anatase titanium dioxide, vacancy on the Ti sublattice (V_Ti), total magnetic moment 1 μB for q = -1 and 0 μB for q = -2, metastable configuration at q = -2 by HISS + one-dimensional multiphonon theory with HSE06 coupling (remark: one charge is never the lowest (negative U); the host also self-traps holes; from an extrapolated curve; other routes probably dominate; such values missed their lab check badly, and real capture can be far faster) => σ_p (direct multiphonon, 300 K, q = -2) 6e-17 cm²
cassiterite (tin dioxide), Y substitutional on Sn (Y_Sn), spin state with total moment 2 μB for defect charge +1 and 1 μB for defect charge 0 by HISS + one-dimensional multiphonon theory with HSE06 coupling (remark: such values missed their lab check badly, and real capture can be far faster) => σ_p (direct multiphonon, 300 K, q = 0) 5.5e-15 cm²
indium phosphide (InP), antisite In on the P sublattice (In_P), spin state with total moment 2 μB for defect charge +2 and 3 μB for defect charge +1 by DD-r²SCAN + one-dimensional multiphonon theory with HSE06 coupling (remark: the spin is unsure; from an extrapolated curve; other routes probably dominate; such values missed their lab check badly, and real capture can be far faster) => direct multiphonon-emission cross section for conduction-band electron capture at room temperature, q = +2 2.2e-20 cm²
low quartz (silica), Al-F pair (Al_Si–F_i), spin state with total moment 1 μB for defect charge +1 and 0 μB for defect charge 0 by DD-r²SCAN + one-dimensional multiphonon theory with HSE06 coupling (remark: the same atoms are lower as another defect; the carrier changes its orbital on the way; from an extrapolated curve; near or past the s-wave limit, so it only shows fast capture; such values missed their lab check badly, and real capture can be far faster) => σ_p (direct multiphonon, 300 K, q = 0) 1.1e-14 cm²
wurtzite AlN (P63mc), Ir on Al's site, net spin 2 μB at charge -2 and 1 μB at charge -3, in a metastable form at charge -3 by HSE06 + one-dimensional multiphonon theory (remark: depends on where the coupling is taken; such values missed their lab check badly, and real capture can be far faster) => direct multiphonon-emission cross section for conduction-band electron capture at room temperature, q = -2 4.5e-19 cm², direct multiphonon-emission cross section for conduction-band electron capture at 150 K, q = -2 2.9e-20 cm², direct multiphonon-emission cross section for conduction-band electron capture at 450 K, q = -2 1.6e-18 cm², direct multiphonon electron capture coefficient at room temperature for the defect in charge state -2 9.6e-12 cm³/s, activation energy of the electron capture cross-section near 300 K, charge state -2 0.09 eV
α-Al2O3 (R-3c), Ge on Al's site next to a vacancy of O, net spin 1 μB at charge +2 and 0 μB at charge +1 by HISS + one-dimensional multiphonon theory with HSE06 coupling (remark: one charge is never the lowest (negative U); depends on where the coupling is taken; such values missed their lab check badly, and real capture can be far faster) => σ_p (direct multiphonon, 300 K, q = +1) 1.3e-19 cm²
3C-silicon carbide, Co substitutional on Si (Co_Si), total magnetic moment 1 μB for q = 0 and 2 μB for q = -1, metastable configuration at q = -1 by HISS + one-dimensional multiphonon theory with HSE06 coupling (remark: from an extrapolated curve; such values missed their lab check badly, and real capture can be far faster) => direct multiphonon-emission cross section for conduction-band electron capture at room temperature, q = 0 2.8e-19 cm²
silicon (Si), C-Fe pair (C_Si–Fe_i), total magnetic moment 3 μB for q = +1 and 2 μB for q = 0, metastable configuration at q = 0 by HSE06 + one-dimensional multiphonon theory (remark: the pair isn't bound at some charges; from an extrapolated curve; near or past the s-wave limit, so it only shows fast capture; depends on where the coupling is taken; such values missed their lab check badly, and real capture can be far faster) => direct multiphonon-emission cross section for conduction-band electron capture at room temperature, q = +1 9e-13 cm², direct multiphonon-emission cross section for conduction-band electron capture at 150 K, q = +1 1.4e-12 cm², direct multiphonon-emission cross section for conduction-band electron capture at 450 K, q = +1 6.5e-13 cm², direct multiphonon electron capture coefficient at room temperature for the defect in charge state +1 1.9e-05 cm³/s, activation energy of the electron capture cross-section near 300 K, charge state +1 -0.02 eV